Simulation summary

According to PBEsol at r²SCAN's lattice, a H interstitial defect in monoclinic InGaZnO4 (space group P2/m) (Ga and Zn ordered in rows, charge +1, C1 but nearly Cs symmetry, local vibrational mode: the 3rd highest of 3, a bend or wag of H across its bond to O) (remark: may lie within the host's longitudinal optical band) has a harmonic frequency of 712 1/cm.
According to HSE06-D3(BJ)//r²SCAN+rVV10, the reaction O-Si(OEt)3* + H2O → O-Si(OH)(OEt)2* + EtOH (co-reactant's ligand exchange; following O-H* + Si(OEt)4 → O-Si(OEt)3* + EtOH; the grafted Si is bonded to one O of the surface) on OH-covered a-SiO2 with 4.1 OH nm⁻² (1.45 nm² cell) (remark: not checked against measurements; one patch of a glass that a learned potential made) has a precursor-state adsorption energy before reaction (negative = bound) of -0.47 eV, a reaction energy with both reactants and products at infinite separation of 0.23 eV, a reaction energy from separated reactants to separated products, best site found of 0.09 eV, a reaction energy from separated reactants to adsorbed products, before desorption of -0.03 eV and a product desorption energy of 0.26 eV.
At the rev-vdW-DF2 level, NH2 adsorbed on Ru(0001) precovered with 1.9 (EtCp) per nm² (1.59 nm² cell) shows a sum of net atomic Bader charges over the adsorbate of -0.37 e, a ΔΦ (after minus before adsorption) of -0.13 eV and a highest harmonic vibrational frequency of the adsorbate of 3413 1/cm.
At the DD-r²SCAN level, Ti at the Hf position in monoclinic HfO2 (space group P21/c) (in its lowest form at each charge) (remark: not checked against measurements) shows an Ω_rel at q = 0 of -5.1 Å^3, a dE_f/dε for biaxial strain in the (001) plane, tension positive, q = 0 of 116 meV/% and a formation energy change per unit tensile strain under [100] uniaxial stress, defect charge 0 of 32 meV/%.